Simulation summary

Sr$_{2}$CoH$_{5}$ (space group No. 129), gap: HSE06, wavelength: 589, thickness: 500; r2SCAN with independent particles and HSE06's gap, where absorption reaches 1 per μm (remark: by direct transitions alone, 0.20 eV above the indirect gap); photon energy at α = 1 × 10⁴ cm⁻¹: 1.24 eV